First-principles data

r2SCAN run on monoclinic NiPtGa2 in C2/m finished: minimum nickel–gallium bond distance d_min = 2.38 Å, minimum platinum–gallium bond distance d_min = 2.55 Å
r²SCAN+rVV10 run on monoclinic Na2CaPuBr8 in P2/m finished: minimum plutonium–bromine bond distance d_min = 2.75 Å, minimum calcium–bromine bond distance d_min = 2.78 Å, minimum sodium–bromine bond distance d_min = 2.82 Å
r2SCAN run on tetragonal Sc2NpO6 in P4_2/mnm finished: minimum neptunium–oxygen bond distance d_min = 2.06 Å, minimum scandium–oxygen bond distance d_min = 2.10 Å
r2SCAN run on NbGe2 in I4/mmm finished: minimum niobium–germanium bond distance d_min = 2.77 Å
r2SCAN run on Na5LuMo4O16 in I41/a finished: minimum molybdenum–oxygen bond distance d_min = 1.74 Å, minimum sodium–oxygen bond distance d_min = 2.30 Å, minimum lutetium–oxygen bond distance d_min = 2.32 Å
r²SCAN+U run on NaAc2MnO6 in P21/c finished: minimum manganese–oxygen bond distance d_min = 1.89 Å, minimum sodium–oxygen bond distance d_min = 2.22 Å, minimum actinium–oxygen bond distance d_min = 2.52 Å
r2SCAN run on tetragonal Pd9Cu2Bi in P4/mmm finished: minimum palladium–copper bond distance d_min = 2.67 Å, shortest Pd–Pd distance = 2.69 Å, minimum palladium–bismuth bond distance d_min = 2.83 Å
r2SCAN run on tetragonal Y2AsSe in I4_1/amd finished: minimum yttrium–arsenic bond distance d_min = 2.83 Å, minimum yttrium–selenium bond distance d_min = 2.89 Å
r2SCAN run on Zr2Ru5AlB2 in P4/mbm finished: minimum ruthenium–boron bond distance d_min = 2.20 Å, minimum ruthenium–aluminum bond distance d_min = 2.61 Å, minimum zirconium–boron bond distance d_min = 2.64 Å
r2SCAN run on RaTcF6 in R-3m finished: minimum technetium–fluorine bond distance d_min = 1.93 Å, minimum radium–fluorine bond distance d_min = 3.02 Å
r²SCAN+rVV10 run on orthorhombic KCeCoSe3 in Cmcm finished: minimum cobalt–selenium bond distance d_min = 2.40 Å, minimum cerium–selenium bond distance d_min = 2.91 Å, minimum potassium–selenium bond distance d_min = 3.28 Å
r2SCAN run on rhombohedral Na3(CO3)Cl in R-3c finished: minimum carbon–oxygen bond distance d_min = 1.29 Å, minimum sodium–oxygen bond distance d_min = 2.36 Å, minimum sodium–chlorine bond distance d_min = 2.76 Å